Crystal  Symmetry  Case  Theory  Remark  Valence band maximum below the vacuum level [eV]  experimental value
arsenic triselenide (As2Se3)  -  freestanding sheet  PBE  -  5.49  -
ruthenium diselenide (RuSe2)  #205  (001) facet, t_film = 11.9 Å  PBE  -  4.93  -
(001) rock salt lead selenide surface  #225  t_film = 12.4 Å  LDA  -  4.58  -
CuHf2LiSe5  #63  freestanding sheet, 1 layer thick  HSE06  -  5.17  -
Mg3H2Cl4  I4/mmm  (100) surface, 10.9 Å film  revPBE+D3(BJ)  -  7.58  -
Al2SSe  #160  freestanding sheet, 4-layer  PBE+D3(BJ)  doubtful  5.45  -
TiSiC2  P63mc  (10-10) surface, 5.5 Å film  PBE  -  3.34  -
(010) Al3N4Y surface  #8  t_film = 8.2 Å  HSE06@PBE  -  5.13  -
(010) BiSbSe4Tl2 surface  #12  t_film = 10.5 Å  HSE06  -  4.52  -
WSeS  C2/m  sheet, 2 layers  PBE0@PBE  -  5.64  -
(010) GeO4Si surface  #65  t_film = 12.3 Å  LDA  -  7.97  -
lithium iodide (LiI)  #225  (001) facet, t_film = 8.9 Å  PBEsol  -  6.02  LiI (Fm-3m): ionisation energy 7.3 eV (photoemission threshold)
HfZrC2  R-3m  (10-10) surface, 3.8 Å film  PBEsol  -  3.63  -
In6Te3Se2S  Cm  sheet, 2 layers  PBE+D3(BJ)  doubtful  5.17  -
stishovite (silica)  #136  (110) facet, t_film = 8.9 Å  PBE+D3(BJ)  -  7.70  SiO2 (amorphous): ionisation energy 9.4 eV
(010) Hg2S4SeZn3 surface  #44  t_film = 7.9 Å  vdW-DF-cx  -  5.38  -